bare TiN(100) versus amorphous SiO₂ with 4.1 OH per nm², initial uptake of tricarbonyl(trimethylenemethane)ruthenium after the inhibitor 1-hexyne (100 Pa; a full layer wherever it stays), precursor partial pressure 10 Pa by transition-state theory on optB88-vdW//r2SCAN+rVV10 (no better than guessing on published processes) (remark: r2SCAN+rVV10 missed its lab check on sticking probabilities; first steps on ideal surfaces, not a film's selectivity; one patch of a glass that a learned potential made; the limits are for a further step that takes 1 s or no time; the reference surface relaxed to a lower form; the slab has a lower form; this approach missed its lab check on selectivity; uptake on TiN(100) is rough) → lower limit of log10 of the uptake rate on TiN(100) over that on SiO2 (150 °C) -29.3, lower limit of log10 of the uptake rate on TiN(100) over that on SiO2 (250 °C) -26.1, lower limit of log10 of the uptake rate on TiN(100) over that on SiO2 (350 °C) -23.8, upper limit of log10 of the uptake rate on TiN(100) over that on SiO2 (150 °C) -28.1, upper limit of log10 of the uptake rate on TiN(100) over that on SiO2 (250 °C) -20.8, upper limit of log10 of the uptake rate on TiN(100) over that on SiO2 (350 °C) -15.5